Computed values

Ta diffusion along the Σ3 (112)[1-10] symmetric tilt grain boundary in fcc Rh | RPBE (remark: the same calculation in r2SCAN missed its lab check) | migration barrier of the pair of substitutional Ta and a vacancy on Rh sites (along [1-10]): 1.13 eV | migration barrier of the pair of substitutional Ta and a vacancy on Rh sites (along [11-1]): 1.27 eV | migration barrier of the Ta interstitial or interstitialcy (along [1-10]): 0.70 eV | migration barrier of the Ta interstitial or interstitialcy (along [11-1]): 0.74 eV
bare Co(0001), surface Co atom (bonded to 9 Co, and to 3 C of the adsorbate; level with the adsorbate-free surface's top heavy atom) beside intact adsorbed Mo(C6H6)2, coverage 1.19 per nm² | PBEsol ΔSCF on r2SCAN+rVV10 geometries (remark: its lab check passed, but had no case like this; partly dissociated, with a bond stretched by over 18%; about the mean of a spin-split line) | core-level Co 2p3/2 binding-energy shift (relative to the substrate's own line): -0.02 eV